DFT results

* IrMgLi₂ [Fm-3m, No. 225]: PBE magnetic moment per atom 0.00 μB per atom
* NiRbF₄ [P-62m, No. 189]: r2SCAN+U crystal density 4.10 g/cm³, energy relative to the most stable decomposition products 61 meV atom⁻¹
* SrGa2Se4 [I422]: r2SCAN+rVV10 ΔEf -1.22 eV atom⁻¹
* NaCsSiO₃ [C2/m, No. 12]: r2SCAN average volume per atom 18.0 Å^3/atom
* SnYbLi [P-6m2, No. 187], no spin: r2SCAN crystal density 6.88 g/cm³, cohesive energy (E_coh) 2.89 eV atom⁻¹, total DOS at the Fermi energy 0.743 per eV per atom
* BaNaBO₃ [C2/m, No. 12]: r2SCAN shear modulus 29.8 GPa, tensile modulus 79 GPa
* CuMgY [P-62m, No. 189]: PBE average volume per atom 21.5 Å^3/atom
* CoFe₂ [P4/nmm, No. 129]: r2SCAN ΔEf -0.16 eV atom⁻¹
* Mn₅Rb₂O₈ [C2, No. 5]: r2SCAN (remark: the magnetic order is undecided) magnetic moment per atom 0.00 μB per atom
* Sc₂Ba₂O₅ [Pbam, No. 55]: r2SCAN K0 108 GPa
* MoNiP8 [P-31c]: PBE ΔEf -0.32 eV atom⁻¹
* ReF₄ (rhenium(IV) fluoride) [C2/m, No. 12]: r2SCAN average volume per atom 16.1 Å^3/atom